## SrAuAg in Pnma, (110) surface, 4.0 Å film
HISS results
calculated band gap: 0.0 eV

## Au₄Ag₂Li₃ in C2/m, #12
HISS results
calculated band gap: 0.0 eV

## Ga₂AlAsSe₃(010) surface in Cm, #8, 5.8 Å thick film
r2SCAN+D3(BJ)-ATM results
remark: doubtful: the cell's symmetry or starting geometry may have kept it from a lower structure
calculated band gap: 0.8 eV

## Y₂PtGa₂, (010) slab, thickness ≈ 8 Å, indices referred to the ordered cell, Al substituted for the outermost Ga
HISS results
calculated band gap: 0.0 eV

## HfTiS₂Se₂ in P2/m, #10
HSE06+D3(BJ) results
calculated band gap: 0.3 eV

## gamma-CuI(110) surface in F-43m, #216, 12.6 Å thick film
HSE06 results
calculated band gap: 2.9 eV
measured: bulk CuI (sphalerite, F-43m): band gap 2.95 eV (298 K, direct)

## NbRu3 in I4/mmm
SOGGA results
calculated band gap: 0.0 eV
measured: NbRu3 (phase not stated): band gap 0 eV (a metal, no gap)

## RuIr8 in I4/mmm
HISS results
calculated band gap: 0.0 eV

## Cu2InSi in P21/m, (001) surface, 12.5 Å film
PBEsol results
calculated band gap: 0.0 eV

## La₂Ir(10-10) surface in P-3m1, #164, 3.6 Å thick film
r2SCAN results
calculated band gap: 0.0 eV

## Y₃PdAl₃Si₂, (10-10) slab, thickness ≈ 12 Å, indices referred to the ordered cell
HSE06 results
calculated band gap: 0.0 eV

## WTi₂SiC₄(11-20) surface in P3m1, #156, 6.5 Å thick film
PBEsol results
calculated band gap: 0.2 eV

## NbMoAl₆(010) surface in C2/m, #12, 7.7 Å thick film
HSE06 results
calculated band gap: 0.0 eV

## K₂AgAuS₂ in C2/m, #12
HSE06 results
calculated band gap: 3.0 eV

## In₃Al₂PAs₄ in Imm2, #44
LDA results
calculated band gap: 0.4 eV

## NiNbO₄(110) surface in I4₁md, #109, 9.3 Å thick film
HISS results
calculated band gap: 1.8 eV